First-principles data

A surface Ir atom (bonded to 9 Ir, and to O of the adsorbate; 0.1 Å above the adsorbate-free surface's top heavy atom) beside intact adsorbed acetone on clean Ir(111) surface (coverage 0.98 per nm²) was studied in PBEsol ΔSCF on r2SCAN+rVV10 geometries, where its binding energy E_b of the iridium 4f7/2 level with respect to the Fermi energy after calibration to one experimental line equals 60.70 eV and its Ir 4f7/2 core-level shift with respect to the substrate line equals -0.10 eV.